DFT results

crystal & space group & case & functional & magnetization M [Bohr magnetons per atom] \\
\hline
AcRuCoO6 & P312 & -3% biaxial strain in the (10-10) plane & r²SCAN & 0.22 \\